DFT results

- YCu4 (space group I4/mmm), Lu substituting for Y, 25% Lu: HSE06 hybrid DFT DOS near EF (about ±0.4 eV) 0.366 states/eV per atom
- CdI2 (space group P-3m1, no. 164), freestanding sheet, N = 2 layers: HISS+SOC calculated VBM–CBM gap 3.36 eV [experiment: bulk CdI2 (phase not stated): band gap = 3.5 eV]
- GaIn3S4Te2 (space group Cm, no. 8), Cl-for-S substitution (site 4 of 4), site fraction 1/12: r2SCAN meta-GGA unit cell dimension a 13.74 angstrom, unit cell dimension b 4.100 angstrom, lattice parameter c 11.97 angstrom, mean dopant–neighbour distance over the 2 closest atoms 2.481 angstrom, change in average atomic volume 2.108 %
- Ca2Cu2AsSb (space group P-6m2): r2SCAN+SOC (remark: doubtful: the average over energy may be far from the value at the Fermi level itself, and can even change the other way) DOS near EF (about ±0.4 eV) 0.225 states/eV per atom